Computed values

| Formula | Space group | Method | Result |
|---|---|---|---|
| Sr2Rh4SbAs3 | P-4m2 | r2SCAN | electron occupation of the 4s subshell per arsenic atom 1.7; occupied As 4s band center relative to the Fermi level -11.84 eV; electron occupation of the 4p subshell per arsenic atom 3.7; occupied As 4p band center relative to the Fermi level -4.13 eV |
| C13H13ClN4O6 | P-1 | r2SCAN+rVV10 | mean atomic volume 9.7 Å3/atom |